Calculated properties

tetragonal ZnTiGa2 intermetallic in P4/mmm
functional: HSE03
volume: 15.1 Å3/atom

tetragonal Zr4Cd intermetallic in I4/mmm
functional: r2SCAN meta-GGA
formation enthalpy: -0.06 eV per atom

LaMoN3 in Ama2, on the lattice of YMoN3
functional: BLYP
computed minimum direct band gap: 1.318 eV

orthorhombic ZnBaTe2O7 in Ama2, 7.5 GPa
functional: DFT (PBEsol)
remark: without LO-TO splitting
top zone-centre optical mode: 793 cm⁻¹

Ag2TeI4 in I4/m, +1.6% biaxial strain in the (100) plane, other dimensions held
functional: HSE06 hybrid DFT
remark: without LO-TO splitting
top zone-centre optical mode: 130 cm⁻¹

orthorhombic calcium peroxide in Cmcm
functional: TM
formation enthalpy: -2.04 eV per atom
experiment: CaO2 (tetragonal, I4/mmm): formation enthalpy -659 kJ/mol

monoclinic rubidium barium tin telluride (Rb2BaSn2Te4) in C2/m
functional: HSE06 hybrid DFT
remark: without LO-TO splitting
top zone-centre optical mode: 163 cm⁻¹

trigonal Sc2HfIr2 intermetallic in P-3m1, uniaxially strained by +2.25% along [11-20], zero transverse strain
functional: HSE06 hybrid DFT
density of states within about 0.2 eV of the Fermi energy: 0.521 states/eV per atom
elastic strain energy: 6.771 meV per atom
uniaxial normal stress (compression negative): 4.763 GPa

orthorhombic sodium silver bromide (Na2AgBr3) in Immm
functional: SevenNet-l3i5+D3(BJ) (machine-learned potential)
remark: without LO-TO splitting
top zone-centre optical mode: 164 cm⁻¹

SbTe5 in P2/m, +3% biaxial strain in the (001) plane
functional: HSEsol
elastic strain energy: 7.442 meV per atom
mean in-plane stress σ∥ (positive = tensile): 1.224 GPa

orthorhombic disilicon dinitride oxide in Cmc21, under biaxial strain of +4.5% in the (001) plane
functional: HSE06 hybrid DFT
computed minimum direct band gap: 5.905 eV

tetragonal PbSrSSe in P4/mmm
functional: DFT (PBEsol)
remark: without LO-TO splitting
top zone-centre optical mode: 193 cm⁻¹

tetragonal Ga4NAs2Sb in I-42m, 0.5 GPa
functional: DFT-LDA
volume: 19.9 Å3/atom

cubic CuZnIn intermetallic in F-43m, using the PtZnIn cell parameters
functional: SG4
density of states within about 0.2 eV of the Fermi energy: 0.350 states/eV per atom
mean Fermi velocity ⟨vF⟩: 12.27 10⁵ m/s

cubic calcium zirconium lead oxide (Ca4Zr3PbO12) in Im-3m
functional: HSE06 hybrid DFT
volume: 14.0 Å3/atom

trigonal AlHgTeBr in P3m1
functional: MACE-MPA-0 (machine-learned potential)
remark: doubtful: it relaxed to a cell whose proportions differ from the given one's by over 8%
volume: 39.4 Å3/atom